First-principles data

DFT-PBE predicts that Cs<sub>2</sub>HfS<sub>3</sub> [C2/m] has a density of 3.82 g/cm³, an energy above competing phases of 68 meV/atom and a cohesive energy of 4.30 eV/atom. DFT-PBE gives KCrSe2 [R-3m] a density of 4.33 g/cm³, an energy above competing phases of -29 meV/atom and a cohesive energy of 3.39 eV/atom. DFT (r2SCAN) gives YMnGe [P4/nmm] a density of 5.98 g/cm³, a cohesive energy of 4.46 eV/atom and a states at Fermi level of 0.255 per eV per atom. r²SCAN+rVV10 gives Sr<sub>2</sub>BN<sub>2</sub>Cl [Pnma] a density of 3.51 g/cm³, an energy above competing phases of -25 meV/atom and a cohesive energy of 5.27 eV/atom. Experiment gives Sr2BN2Cl (orthorhombic) a density of 3.501 g/cm³ (X-ray density). r²SCAN+U predicts that CePt<sub>3</sub>Cr<sub>4</sub>O<sub>12</sub> [Im-3] has a density of 8.95 g/cm³, an energy above competing phases of 77 meV/atom and a states at Fermi level of 0.25 per eV per atom. DFT (r2SCAN) gives NaInSn<sub>2</sub> [P2<sub>1</sub>2<sub>1</sub>2<sub>1</sub>] a density of 5.19 g/cm³, an energy above competing phases of 2 meV/atom and a cohesive energy of 2.71 eV/atom. r²SCAN+D4 predicts that LuCuSe<sub>2</sub> [P-42<sub>1</sub>m] has a density of 7.56 g/cm³. Experimentally, LuCuSe2 (trigonal, P-3) has a density of 7.35 g/cm³ (X-ray). DFT (r2SCAN) predicts that LuAgSn<sub>2</sub> [P4/mmm] has a density of 9.54 g/cm³, an energy above competing phases of 73 meV/atom, a cohesive energy of 3.77 eV/atom and a states at Fermi level of 0.40 per eV per atom. DFT-PBE gives LuPt [Pm-3m] a density of 15.20 g/cm³, an energy above competing phases of 40 meV/atom, a cohesive energy of 6.08 eV/atom and a states at Fermi level of 0.51 per eV per atom. r²SCAN+D4 gives WTe2Cl4 [Cm] a density of 4.64 g/cm³ and an energy above competing phases of 88 meV/atom. DFT-PBE predicts that Th2S3-type Ti2O3 [Pnma] has a density of 5.14 g/cm³, an energy above competing phases of 57 meV/atom, a cohesive energy of 6.82 eV/atom and a states at Fermi level of 0.43 per eV per atom. In experiments on Ti2O3 (R-3c), the density is 4.56 g/cm³ and the cohesive energy is 6.7 eV per atom (heat of atomization of crystalline solid). DFT (r2SCAN) predicts that Li<sub>4</sub>AgO<sub>3</sub> [P-4m2] has a density of 3.95 g/cm³, an energy above competing phases of 72 meV/atom, a cohesive energy of 3.72 eV/atom and a states at Fermi level of 0.11 per eV per atom. optB86b-vdW gives BiCuO<sub>2</sub> [P2<sub>1</sub>/m] a density of 7.79 g/cm³ and an energy above competing phases of 25 meV/atom. DFT (r2SCAN) predicts that CaBe<sub>2</sub>AsP [P2/m] has a density of 3.24 g/cm³, an energy above competing phases of 4 meV/atom and a cohesive energy of 3.99 eV/atom. r²SCAN+U predicts that manganese(IV) fluoride [Cmce] has a density of 3.72 g/cm³. r²SCAN+rVV10 predicts that Na2LaGdTe4 [P2/m, #10] has a density of 5.38 g/cm³, an energy above competing phases of 5 meV/atom and a cohesive energy of 4.19 eV/atom.